Simulation summary

Compound	Symmetry	System	Theory	Remark	Result	experiment
cesium rubidium indium oxide (CsRbIn₂O₂)	Cm	(010) slab, film thickness 7.1 Å	LDA	doubtful: the cells may differ in a second way, such as a distortion that only some of them made, so their differences needn't come from the stated change	EA 2.26 eV	-
hafnium titanium nitride (Hf₂Ti₂N)	Cmmm	-	HSE06	-	computed bandgap 0.00 eV	-
intermetallic Mg₃IrAu₂	P4/mmm	-	r2SCAN	-	atomic volume 16.5 A^3/atom	-
okayamalite (Ca₂B₂SiO₇)	-	(100) slab, film thickness 7.1 Å	HSEsol	-	computed bandgap 6.00 eV	-
WMoS₂Se₂	Pmn2₁	point defect Ta_W, 1-in-4 replacement	rVV10	-	substitution energy -0.73 eV	-
intermetallic Pt₃Ni₄	R3m	point defect Pd_Ni (site 2 of 4), 25% Pd doping	PBEsol	-	unit-cell parameter a 2.685 Å; cell parameter along the c axis 44.63 Å; mean dopant–neighbour distance over the 12 closest atoms 2.692 Å; atomic volume change ΔΩ/Ω_0 4.173 %	-
Sc2Fe3Ir	R-3m	-	HSEsol	-	density of states within about 0.4 eV of the Fermi energy 0.259 states/eV per atom; spin polarization near E_F -5.63 %; largest atomic spin magnetic moment 2.949 μB	-
intermetallic AuIn (101̄0)	P6₃/mmc	film thickness 7.4 Å	r2SCAN	doubtful	density of states within about 0.2 eV of the Fermi energy 0.470 states/eV per atom	-
magnesium hafnium tantalum nitride (Mg₃Hf₂TaN₆)	C2/m	(100) slab, film thickness 13.3 Å	r²SCAN+SOC	-	density of states within about 0.2 eV of the Fermi energy 0.138 states/eV per atom	-
Pb3S2Se	P21/m	(100) surface, 14.6 Å film	r2SCAN	-	avg. NN distance r_NN 2.818 Å; film thickness t from the outermost nuclear positions 13.69 Å; shortest nearest-neighbor distance 2.686 Å	-
MgCN₂	R3̄m	-	r²SCAN+rVV10	-	formation energy per atom -0.81 eV/atom	formation enthalpy -60.3 kcal/mol (298 K)
D019 Fe3Sn	P63/mmc	-	AM05	-	density of states within about 0.4 eV of the Fermi energy 0.762 states/eV per atom; spin polarization near E_F -26.25 %; largest atomic spin magnetic moment 2.362 μB	ordered moment 2.27 μB (D0_19, for Fe, 77 K)
chalcopyrite CuAlTe₂	-	point defect Cr_Al, 1-in-8 replacement	MS0	-	total spin magnetic moment of the cell 3 μB; largest atomic spin magnetic moment 3.568 μB	-
chromium zirconium sulfide (Cr₂ZrS₄)	-	slab cut parallel to the (001) plane, thickness: approx. 11 Å, indexing: ordered cell, substitution: Te for outermost S	HSE06	-	E_vac − E_F 4.46 eV	-
intermetallic LaAu₂ (110)	Imma	film thickness 9.8 Å	r2SCAN	-	computed bandgap 0.00 eV	-
Y2Cu2O5	C2/m	(100) surface, 17.2 Å film	LDA	doubtful: it includes the strain energy of another functional's geometry	surface formation energy 0.95 J/m2	-
Ba₂La₂SiGe₃	Cm	-	r2SCAN	-	formation energy per atom -0.77 eV/atom	-
intermetallic Nb₉Mo₇	Pm3̄m	point defect Sn_Nb (next to 7 Mo and 1 Nb), 1-in-18 replacement	MACE-MPA-0 (machine-learned potential)	-	substitution energy 0.63 eV	-
Pb₃SnSSe₃	Pmm2	point defect As_Se (site 2 of 3), 1-in-12 replacement	r2SCAN	doubtful: the cells may differ in a second way, such as a distortion that only some of them made, so their differences needn't come from the stated change	unit-cell parameter a 4.379 Å; cell length b 6.060 Å; cell parameter along the c axis 8.591 Å; atomic volume change ΔΩ/Ω_0 -0.674 %	-
intermetallic IrNi₂Pd₃	Amm2	-	MS-PBEl	-	density of states within about 0.4 eV of the Fermi energy 1.014 states/eV per atom; spin polarization near E_F -21.33 %; largest atomic spin magnetic moment 1.175 μB	-
intermetallic BaRh₂Zn (112̄0)	R3̄m	film thickness 4.4 Å	r²SCAN+SOC	doubtful	E_vac − E_F 3.70 eV	-
tungsten molybdenum sulfide (W₃Mo₂S₁₀)	-	point defect V_S⁰ (site 4 of 5) in a sheet, 30-site supercell	HSE12s	-	EA 4.59 eV	-
K₂HgSeTe (010)	P2₁/m	film thickness 9.1 Å	r2SCAN	-	surface formation energy 0.27 J/m2	-
Rb3NaRu2O8	P-3m1	-	PBEsol	-	largest atomic spin magnetic moment 0.846 μB	-
intermetallic Ca₂PdZn₇	P4̄m2	point defect Pd_Zn⁰ (site 1 of 5), 30-atom host supercell, chemical potentials taken from the elemental phases	HSE06	doubtful: it includes the strain energy of another functional's geometry	E_f -1.01 eV	-
TaNbI₆Br₂	C2	-	HSE06+D3	-	mean separation ⟨d⟩ between tantalum and its 7 closest neighbors 2.766 Å; mean separation ⟨d⟩ between niobium and its 7 closest neighbors 2.780 Å	-
Ag₃Cu₃P₂S₈	P1	point defect Co_Cu (site 2 of 3), 1-in-6 replacement	HSE06	-	substitution energy -0.17 eV	-
Y2IrGe	P21/m	-	r2SCAN	-	formation energy per atom -0.96 eV/atom	-
Ba₄SbBr₅	C2/m	-	r²SCAN+SOC	-	computed minimum direct energy gap 1.922 eV	-
magnesium cadmium mercury selenide (Mg₂CdHgSe₄)	P3m1	(112̄0) slab, film thickness 10.7 Å	r2SCAN	-	VBM depth below vacuum 5.89 eV	-
intermetallic AuAg₂	I4₁/amd	point defect V_Ag⁰ (next to 8 Ag and 4 Au), 24-site supercell	HSE06	-	density of states within about 0.4 eV of the Fermi energy 0.261 states/eV per atom	-
ScZrNi4Al2	P-6m2	-	LDA	doubtful: it includes the strain energy of another functional's geometry	formation energy per atom -0.64 eV/atom	-